First-principles data

Crystal	Case	Functional	Remark	Result
indium gallium oxide (amorphous, 1 In per 5 Ga)	H atom (neighbours Ga at 1.69 Å (which has 4 O), Ga at 1.82 Å (4 O); nearest O at 2.65 and 2.68 Å) at an O vacancy holding one H (charge 0; as H on metal; the missing O was bonded to 3 Ga; nearest metals Ga at 1.9 Å, Ga at 1.9 Å, Ga at 2.0 Å, Ga at 3.1 Å and Ga at 3.6 Å)	LAK on r²SCAN geometries	a learned potential made the glass; this form is never the stable one in HSE06	net s spin on the atom (in its PAW sphere) 0.021 electrons
(22-41) twin boundary of WC-structured MoP	-	r2SCAN meta-GGA	not checked against measurements	work of separation 3.15 J/m²
bare anatase TiO₂(101)	reaction Ti(hfac)4* + 4 H* (on O) → Ti vacancy holding 4 H + Ti(hfac)4(g) at a top Ti atom (originally bonded to 5 O), surface unit cell of 1.55 nm²	ωB97M-V//r²SCAN+rVV10	not checked against measurements; a state may be metastable; crowded by its periodic images	desorption energy of the etch product 2.13 eV
In-Ga-Zn oxide (amorphous, 2:1:2 metal atomic ratio)	O atom (bonded to 3 In at 2.09 to 2.23 Å), defect-free, melt-quenched sample 1	HSE06 on r²SCAN geometries	such values missed their lab check; a learned potential made the glass	quadrupole coupling C_Q of ¹⁷O 5.45 MHz